{"compound": "silicon dicarbodiimide", "space_group": "Pn-3m", "system": "carbon-site boron", "method": "r2SCAN, against HSE06's band edges", "deepest defect level measured from the nearest band edge [eV]": 2.21, "acceptor ionisation energy (EA − EV) [eV]": 2.21, "classical barrier for nonradiative carrier capture [eV]": 2.47, "acceptor-related photoluminescence band maximum ħω_max [eV]": 2.65}
{"compound": "CuLiSi2B12", "space_group": "P-1", "method": "r2SCAN meta-GGA", "mean atomic volume [Å^3/atom]": 8.9}
{"compound": "eringaite (calcium scandium silicate)", "system": "ion: Cu, by: interstitial, directions: 1", "method": "HSE06 (on a learned potential's structures, which DFT didn't relax again where its forces were small, with any size correction from that potential's own relaxations, and in HSE06's lattice)", "HSE06-calculated migration energy Em of Cu_i along the easiest route [eV]": 0.44}
{"compound": "MoBaF6", "space_group": "P-1", "method": "HSE06 hybrid DFT", "calculated direct band gap [eV]": 2.29, "calculated band gap including spin-orbit coupling [eV]": 2.23}
{"compound": "Sn16Cd8Mg8P31N(-111) surface", "space_group": "P1", "method": "r2SCAN meta-GGA", "remark": "may be polar", "surface formation energy [J/m2]": 0.80}
{"compound": "K4Ba4Bi4HfSn3O24", "space_group": "I-42m", "method": "r2SCAN meta-GGA", "incompressibility [GPa]": 139}
{"compound": "In7Pd16La6", "space_group": "Fm-3m", "method": "r2SCAN meta-GGA", "mass per unit volume [g cm⁻³]": 9.32, "formation energy ΔEcp relative to the most competing phases [meV atom⁻¹]": 55, "atomization energy per atom [eV per atom]": 4.42, "density of states at the Fermi energy [per eV per atom]": 0.63}
{"compound": "Ti8Hg4Mg8O11", "space_group": "R-3m", "method": "r2SCAN meta-GGA", "formation enthalpy [eV per atom]": -2.06}